Computed values

Within transition-state theory on optB88-vdW//r2SCAN+rVV10 (no better than guessing on published processes), the initial uptake of HfCl4 after the inhibitor butylphosphonic acid (100 Pa; a full layer wherever it stays) on bare Cu(111) versus amorphous TiO2 with 4.1 OH per nm² (precursor at 10 Pa) (remark: r2SCAN+rVV10 missed its lab check on sticking probabilities; first steps on ideal surfaces, not a film's selectivity; one patch of a glass that a learned potential made; the limits are for a further step that takes 1 s or no time; this approach missed its lab check on selectivity; uptake on Cu(111) is rough; uptake on TiO2 may be too high) is found to have a lower estimate of log10 of the relative uptake rate, Cu(111) vs. TiO$_{2}$, at T = 150 °C of -17.3, a lower estimate of log10 of the relative uptake rate, Cu(111) vs. TiO$_{2}$, at T = 250 °C of -17.3, a lower estimate of log10 of the relative uptake rate, Cu(111) vs. TiO$_{2}$, at T = 350 °C of -17.2, an upper bound of log_10(r_Cu(111)/r_TiO$_{2}$), r = uptake rate, at 150 °C of -11.5, an upper bound of log_10(r_Cu(111)/r_TiO$_{2}$), r = uptake rate, at 250 °C of -10.0 and an upper bound of log_10(r_Cu(111)/r_TiO$_{2}$), r = uptake rate, at 350 °C of -9.0.